r²SCAN + harmonic transition-state theory run on a Si dangling bond (backed by two O and one Si) near the interface of SiO2 on Si(111), 1.4 Å into the amorphous SiO2 from interface 1, total charge 0, reaction: Si-H + HF → Si-F + H2 (remark: one path at one site in one model; only H's modes are counted; no tunnelling; not checked against measurements) finished: forward H/D kinetic isotope effect at 125 °C = 3.2, forward H/D kinetic isotope effect at 400 °C = 2.2